Calculated properties

HfZr$_2$ScGa$_4$Sb$_4$ (space group Imm2, #44) / rSCAN (remark: doubtful: it includes the strain energy of another functional's geometry) / HfSc$_3$Ga$_4$Sb$_4$–HfZr$_3$Ga$_4$Sb$_4$ mixing energy (I4mm endmembers as reference): 11.11 meV atom⁻¹